We ran PET-OMat-S (machine-learned potential) on B₆MgTa₂ (P6/mmm, #191) and found that its lowest zone-center optical phonon frequency (negative if imaginary) is 172.2 cm⁻¹.
When GaSeTeTl (R3m, #160) is calculated with r2SCAN+D3(BJ), the lowest zone-center optical phonon frequency (negative if imaginary) is 15.24 cm⁻¹.
When Al₅Ni₂Ru₂Si₃ (Fmm2, #42) is calculated with PET-OMat-S (machine-learned potential), the lowest zone-center optical phonon frequency (negative if imaginary) is 71.41 cm⁻¹.
When Ag₂GeSnTe₄ (Fmm2, #42) is calculated with DFT-PBEsol, the lowest zone-center optical phonon frequency (negative if imaginary) is 26.23 cm⁻¹.
We ran DFT (LDA) on La2Te2HF (P-6m2) and found that its lowest zone-center optical phonon frequency (negative if imaginary) is 86.25 cm⁻¹.
We ran DFT-PBEsol on FeAlGe (Pnma) and found that its lowest zone-center optical phonon frequency (negative if imaginary) is 110.8 cm⁻¹.
When AuOSeY (Cmme, #67) is calculated with SevenNet-l3i5 (machine-learned potential), the lowest zone-center optical phonon frequency (negative if imaginary) is 28.00 cm⁻¹.
When N₄TaTi₇ (P3m1, #156) is calculated with MACE-MPA-0 (machine-learned potential), the lowest zone-center optical phonon frequency (negative if imaginary) is 35.66 cm⁻¹.
When N₂OTaY (Ima2, #46) is calculated with MACE-MPA-0 (machine-learned potential), the lowest zone-center optical phonon frequency (negative if imaginary) is 65.08 cm⁻¹.
We ran PET-OMAD-S+D3(BJ) (machine-learned potential) on AlGaS₃ (R3m, #160) and found that its lowest zone-center optical phonon frequency (negative if imaginary) is -125.8 cm⁻¹.
When CH₃N₃O₂Se (P-1, #2) (pressure: 2 GPa) is calculated with rVV10, the lowest zone-center optical phonon frequency (negative if imaginary) is 53.85 cm⁻¹.
When LiNbCl6 (R-3) is calculated with vdW-DF-cx, the lowest zone-center optical phonon frequency (negative if imaginary) is 92.09 cm⁻¹.